First-principles data

| Compound | Symmetry | Method | Result |
|---|---|---|---|
| MgHf | P-3m1 | r²SCAN | modulus of the hafnium nuclear quadrupole coupling e²Qq/h 1307 MHz; highest ν_NQR(Hf) 280 MHz |
| La6GeAs5 | C2/m | r2SCAN+rVV10 | ħω_p 2.40 eV; root-mean-square Fermi velocity 3.28 ×10⁵ m/s; ρ_0 × λ 29.8 ×10⁻¹⁶ Ω m²; minimum plasma frequency 2.29 eV; largest principal plasma frequency 2.50 eV; ρ_0λ along the best axis 27.6 ×10⁻¹⁶ Ω m² |
| Ni3VTe4 | P-43m | r²SCAN | first-neighbor distance r(Ni–Te) 2.50 angstrom; first-neighbor distance r(V–Te) 2.56 angstrom |
| Na2Ce2NpS6 | C2/m | r2SCAN+rVV10 | magnetization 0.20 T |
| C6H11N2O4P | P-1 | r2SCAN+rVV10 | Pugh's ratio B/G 1.88; longitudinal speed of sound 3.67 km s⁻¹; transverse speed of sound 2.05 km s⁻¹; average speed of sound 2.28 km s⁻¹; Θ_D 328 K; minimum phonon thermal conductivity 1.0 W/mK |
| Rb2Cu2ZrSe4 | C2/m | r2SCAN+rVV10 | mean Bader atomic volume of rubidium 26.3 Å³; mean Bader atomic volume of copper 13.8 Å³; mean Bader atomic volume of zirconium 13.7 Å³; mean Bader atomic volume of selenium 30.9 Å³ |
| Ba3Fe2RuO9 | P63mc | r2SCAN+U | formation energy per atom -2.24 eV/atom |
| HoYNBr3 | C2/m | r2SCAN+rVV10 | in-plane electron effective mass 1.3 m_e; DOS effective mass m_d* of the conduction band 1.5 m_e; electron effective density of states (Nc) at 300 K 4.5e+19 cm^-3; energy separation to the next conduction band 1.35 eV; valence-band hole effective mass 3.1 m_e; in-plane hole effective mass 2.0 m_e |
| Ce2In5Cl12 | C2/m | r2SCAN+U | energy above the convex hull 53 meV atom⁻¹; mass density 3.82 g/cm³ |
| Sn6As5 | C2/m | r2SCAN+rVV10 | perceptual lightness L* 87; a* value -1; colour coordinate b* 0.00; CIE 1976 a,b chroma 1 |
| BeGaF5 | C2/c | r²SCAN | first-neighbor distance r(Be–F) 1.55 angstrom; first-neighbor distance r(Ga–F) 1.89 angstrom |
| Cs2Ti(IO3)6 | R-3 | r2SCAN shifted to the HSE06 gap | direct absorption edge (α = 1 μm⁻¹) 4.19 eV; calculated absorption onset relative to the band gap 0.14 eV; direct absorption edge (α = 10 μm⁻¹) 4.25 eV; direct absorption coefficient at 589 nm 0.00 per μm; η_max of an ideal 0.5 μm thick solar cell (direct transitions only) 0.0 % |